Simulation summary

D022 NbNi3, (112) surface plane
functional: PET-MAD, on structures that it relaxed and DFT didn't
remark: on (112), O next to Nb, H to Nb and Ni
barrier to splitting adsorbed H2O by a learned potential, which relaxed the structures: 0.52 eV
transition-state energy for splitting H2O by a learned potential, which relaxed the structures: -0.28 eV

Co2 P1 Si1 (space group P2_1/c, No. 14), (210) surface plane
functional: PET-MAD, on structures that it relaxed and DFT didn't
remark: on (210), O next to Si, H to P
barrier to splitting adsorbed H2O by a learned potential, which relaxed the structures: 0.30 eV
transition-state energy for splitting H2O by a learned potential, which relaxed the structures: -0.57 eV
energy of H2O's fragments side by side by a learned potential, which relaxed the structures: -2.02 eV

Sc5Hf6N12 (space group P-3m1), (0001) surface
functional: PET-MAD, on structures that it relaxed and DFT didn't
remark: on (0001), O next to Hf, H to Hf and N
barrier to splitting adsorbed H2O by a learned potential, which relaxed the structures: 0.18 eV
transition-state energy for splitting H2O by a learned potential, which relaxed the structures: -0.26 eV

B1 C1 Ti2 (space group C2/m, No. 12), (40-3) surface plane
functional: PET-MAD, on structures that it relaxed and DFT didn't
remark: on (40−3), nearest to Ti
barrier to splitting adsorbed H2O by a learned potential, which relaxed the structures: 0.22 eV
transition-state energy for splitting H2O by a learned potential, which relaxed the structures: -1.02 eV

AuTi3N2 (space group P63/mmc), (10-10) surface
functional: PET-MAD, on structures that it relaxed and DFT didn't
remark: on (10−10), O next to Ti, H to Au and Ti
barrier to splitting adsorbed H2O by a learned potential, which relaxed the structures: 0.44 eV
transition-state energy for splitting H2O by a learned potential, which relaxed the structures: -0.77 eV
energy of H2O's fragments side by side by a learned potential, which relaxed the structures: -3.19 eV